Simulation summary

USSe [Pnma] was studied in rVV10, where its volume equals 22.7 Å³ per atom. CoNi7B4 (cobalt nickel boride) [Amm2] (+2% uniaxial strain along [001]) was studied in SevenNet-0 (machine-learned potential), where its volume equals 8.9 Å³ per atom. Within r²SCAN, Ti4NbGa3 intermetallic [I4/mmm] is found to have a reflectance at 589 nm of 55.48 %, a 589 nm refractive index of 3.731, an absorption index k at 589 nm of 3.337, a 193 nm refractive index of 1.361 and an absorption index k at 193 nm of 2.471. Within r2SCAN+SOC, Fe7Pb intermetallic [I4/mmm] is found to have a DOS near E_F (about ±0.2 eV) of 0.553 states/eV per atom, a maximum local spin moment of 2.694 Bohr magnetons and a largest single-atom μ_orb (magnitude) of 0.057 Bohr magnetons. Within revTPSS, YAg2In2 [I4/mmm] is found to have a DOS near E_F (about ±0.2 eV) of 0.482 states/eV per atom. Within PBEsol, Pb3Sn2HgSe6 (lead tin mercury selenide) [C2/m] is found to have a DOS near E_F (about ±0.4 eV) of 0.187 states/eV per atom, a shear modulus (VRH average) of 20.11 GPa, a Young's modulus E in the Hill approximation of 53.88 GPa, an isotropic Poisson ratio (VRH) of 0.339, a polycrystalline longitudinal elastic wave velocity v_l of 3.227 km s⁻¹ and a v_t (polycrystal) of 1.591 km s⁻¹. TaTiMoPd intermetallic [P4mm] (+4.5% shear strain between [100] and [001]) was studied in BEEF-vdW, where its calculated electronic band gap equals 0.00 eV. Within HSE06+BSE, ZrNCl [P4/nmm] is found to have an electron–hole binding energy of the lowest direct excitonic state of 0.475 eV and an index of refraction n at a wavelength of 589 nm accounting for electron-hole attraction of 2.584. Within r²SCAN, ZnCd2S2Te [P3m1] (-1.5% uniaxial strain along [1-100]) is found to have an E(ε) − E(0) of 0.986 meV atom⁻¹ and a stress along the uniaxial loading direction (positive for tension) of -0.668 GPa. Within mBEEF, MnCoB2 (manganese cobalt boride) [Pmc21] (remark: doubtful: it includes the strain energy of another functional's geometry) is found to have an E_form of -0.27 eV/atom. Co3Ni2Cu intermetallic [C2/m] was studied in r²SCAN, where its calculated electronic band gap equals 0.00 eV. Within B3LYP, C2H6Zn [P21/c] (at 1 GPa) is found to have a calculated minimum direct band gap of 6.038 eV.